Computed values

HSE06 run on Cl6FeFr2 (#225) finished: sizes of the largest moments within atomic spheres (Fe) = 3.86 μB
HSE06 run on Br6LiPdRb2 (#166) finished: sizes of the largest moments within atomic spheres (Pd) = 0.57 μB
HSE06 run on Cr2O8SbZr (#65) finished: sizes of the largest moments within atomic spheres (Cr) = 2.49 μB, sizes of the largest moments within atomic spheres (O) = 0.20 μB
HSE06 run on Ag2Ni2O6Sb (#12) finished: sizes of the largest moments within atomic spheres (Ni) = 1.72 μB
HSE06 run on O9Ra3Re2 (#166) finished: sizes of the largest moments within atomic spheres (Re) = 0.48 μB, sizes of the largest moments within atomic spheres (O) = 0.11 μB